Calculated properties

At the HSE06 on r²SCAN geometries level, a Zn atom (bonded to 4 O; 3.12 Å from the defect) at interstitial H (charge +1; as a hydroxyl; nearest metals Zn at 2.4 Å, Zn at 2.6 Å, Zn at 2.6 Å, Zn at 3.0 Å and Ga at 3.0 Å) in amorphous Ga-Zn oxide (Ga:Zn = 1:5) (remark: such values missed their lab check; a learned potential made the glass) shows a quadrupole coupling C_Q of ⁶⁷Zn of 22.1 MHz. At the r2SCAN level, a periodically ordered alloy containing 1 C_Al per 8 Al lattice sites in aluminum nitride in P6_3mc (wurtzite, charge-neutral Al7CN8 supercell, space group P3m1, uniaxial tension along [0001], other stress components relaxed) (remark: run without spin, though a magnetic state lies lower at the highest stress; past the peak, where the crystal may have given way) shows a transverse strain (along [2-1-10], at 8.8% tensile strain) of -1.6 %. According to RPBE, N at the asymmetric 52.2° grain boundary (3 -4 0)/(2 -11 10) (Σ75) in bcc W (lowest arrangement found, 2.66 solute atoms per nm²) (remark: not checked against measurements) has a segregation energy from its most stable site in bulk W (negative if bound) (mean per solute atom) of -2.63 eV. At the PBEsol + Boltzmann transport with electron-phonon scattering level, CsCl-type Mg0.5Hg0.5 (remark: the same calculation in r2SCAN missed its lab check on Hall coefficients for a constant mean free path; may not be converged; the functionals disagree on the Hall coefficient's sign; the phonons aren't converged) shows an ordinary weak-field Hall coefficient at 295 K (negative if electron-like) of 0.056 ×10⁻¹⁰ m³/C and a phonon-limited Hall mobility at 295 K of 0.92 cm²/(V s). According to ωB97M-V, the gas-phase reaction Zr(OMe)3(OEt) → ZrH(OMe)3 + MeCHO has a magnitude of the transition state's imaginary frequency of 74 cm-1, a C-H distance in the transition state (breaking bond) of 2.233 Å, a Zr-O distance in the transition state (breaking bond) of 2.419 Å and a Zr-H distance in the transition state (forming bond) of 1.923 Å. At the r²SCAN+rVV10 level, brittle cleavage parallel to the (10-10) crystallographic plane of hexagonal carbon in P6_3/mmc (graphitic phase, cleaved through an atomic plane whose atoms are divided between the two surfaces) (remark: r2SCAN probably overstates the clean faces' magnetism; this cut was chosen for its relaxed work, and a flat one may break fewer bonds) shows a traction (at a rigid opening of 0.15 Å) of 78.6 GPa, a traction (at a rigid opening of 0.3 Å) of 107.3 GPa, a traction (at a rigid opening of 0.45 Å) of 112.6 GPa, a traction (at a rigid opening of 0.6 Å) of 106.1 GPa, a traction (at a rigid opening of 0.8 Å) of 90.6 GPa and a traction (at a rigid opening of 1.05 Å) of 60.0 GPa. At the HSE06 level, a vacant O site near the interface of the HfO2/SiO2 stack on the (001) face of Si (2.6 Å into the amorphous SiO2 from interface 3, the second interface of SiO2 with HfO2, at a site bonded to 1 Hf + 1 Si) (remark: one site in one model; a metastable level; this method missed its lab check) shows a transition level above valence band of Si (+2/+1) of 0.34 eV, a transition level below conduction band of Si (+2/+1) of 0.79 eV, a transition level above valence band of amorphous HfO2 (+2/+1) of 3.56 eV, a transition level below conduction band of amorphous HfO2 (+2/+1) of 2.00 eV, a transition level above valence band of amorphous SiO2 (+2/+1) of 4.16 eV and a transition level below conduction band of amorphous SiO2 (+2/+1) of 3.31 eV. At the r²SCAN-D4//ωB97X-D3(BJ) level, the gas-phase dissociative ionization e⁻ + AlHI → AlI⁺ + H + 2 e⁻ (remark: not checked against measurements) shows a thermochemical threshold energy at 0 K of 10.30 eV. At the HSE06 on r²SCAN geometries level, an O atom (bonded to 2 In, 1 Ga and 1 Zn; 3.20 Å from the defect) at interstitial H (charge -1; as a hydroxyl; nearest metals Zn at 2.5 Å, In at 2.7 Å, Ga at 2.9 Å, In at 3.0 Å and In at 3.0 Å) in amorphous InGaZnO4 quenched at 270 K/ps (remark: such values missed their lab check; a learned potential made the glass; it may ionize in a larger cell; metals trap two of the electrons, and in HSE06 such forms are almost never as stable as charge +1) shows a quadrupole coupling C_Q of ¹⁷O of -1.86 MHz. At the B2GP-PLYP-D3(BJ)//ωB97X-D3(BJ) level, the gas-phase dissociation Mo(dmae) → Mo + dmae (dmae: 2-dimethylaminoethoxo) (remark: not checked against measurements) shows a bond dissociation energy at 0 K of 3.54 eV. According to rev-vdW-DF2, the band of the rock of CH3 bonded to Si (mixed with the antisymmetric Si-C stretch of CH3 bonded to Si; the lower in wavenumber of 2 such; one mode per cell) at the reacting site after the step O-H* + SiMe2(NMe2)2 → O-SiMe2(NMe2)* + HNMe2 on hydroxylated α-Al2O3(0001) surface with 15.3 bridging OH groups per nm² (1.4 nm² surface cell) (remark: not checked against measurements; the product may have lower forms) has an infrared intensity (per cell, field normal to the surface) of 1.9 km/mol. According to ωB97X-D3(BJ), MoF5 + HCl → MoClF4 + HF (gas-phase protonolysis) has an activation entropy at 298 K and 1 bar (from separated reactants, doublet path) of -153.1 J/(mol K) and a zero-point contribution to the activation enthalpy (from separated reactants, doublet path) of 2.1 kJ/mol. At the rev-vdW-DF2 level, tetragonal Pt3Al in P4/mbm shows a volume of 15 Å³ per atom. At the rev-vdW-DF2 level, the reaction SiHCl2* → SiHCl* + Cl* on Si-terminated tetragonal MoSi2(112) (remark: this method missed its lab check; no saddle, as the path falls straight to the products) shows an energy of the proposed path's top above the adsorbed reactant of 0.12 eV. According to r2SCAN, a Fe dopant on a Sr site in cubic strontium titanate in Pm-3m has a distance from the Fe atom to its nearest neighbour, O (charge +2) of 1.87 Å, a displacement of the Fe atom from the lattice site (charge +2) of 1.07 Å, a distance from the Fe atom to its nearest neighbour, O (charge +1) of 1.97 Å, a displacement of the Fe atom from the lattice site (charge +1) of 1.01 Å, a distance from the Fe atom to its nearest neighbour, O (charge 0) of 2.07 Å and a displacement of the Fe atom from the lattice site (charge 0) of 0.96 Å. At the PBEsol level, an adsorbed Al 5-mer on O-modified Ru(0001) (2×2 adlayer, θ = 1/4, hcp threefold sites) (unreacted with the surface) (remark: the same calculation in r2SCAN+rVV10 missed its lab check; a larger cell may hold a lower, longer shape; rests on an intact structure that is metastable against reacting with the surface) shows an energy of the heaped or upright form less the flat-lying form of 1.13 eV.